Q: What does r²SCAN+rVV10 give for In1 Sb1 Si2 (space group P21, no. 4)?
A: The calculated band gap is 0.00 eV.

Task: estimate the HSE06 result for CdGeN2 (space group I-42d).
Answer: calculated band gap 2.07 eV

Task: estimate the r2SCAN result for Sr2Lu2O5 (space group R-3m) (no spin).
Answer: calculated band gap 4.10 eV

Task: estimate the HSE06 result for F2 O5 Rb2 Sr1 Tc2 (space group I4/mmm, no. 139).
Answer: calculated band gap 2.63 eV

Task: estimate the r²SCAN+rVV10 result for cubic zirconium oxysulfide.
Answer: calculated band gap 2.81 eV

Task: estimate the HSE06+D3 result for Cl1 N2 S1 Se2 (space group Pbca, no. 61).
Answer: calculated band gap 2.07 eV

Task: estimate the HSE06 result for Al1 Cu2 Fe1 Te4 (space group P-4m2, no. 115).
Answer: calculated band gap 1.02 eV

Task: estimate the HSE06 result for As1 Cu7 F4 O8 (space group Fdd2, no. 43).
Answer: calculated band gap 1.60 eV

Task: estimate the HSE06 result for Cl1 P4 S24 Sc3 Si2 Zr3 (space group P1, no. 1).
Answer: calculated band gap 2.49 eV

Task: estimate the G0W0 with spin-orbit coupling result for H2 In1 O4 Tl1 (space group Pm, no. 6).
Answer: calculated band gap 2.36 eV

Task: estimate the DD-RSH-CAM result for beta-cristobalite AlPO4 (space group F-43m).
Answer: calculated band gap 11.09 eV
In experiments on AlPO4 (phase not stated), the optical gap is 8.1 eV.

Task: estimate the r²SCAN+U result for FeF3 (space group C2).
Answer: calculated band gap 0.37 eV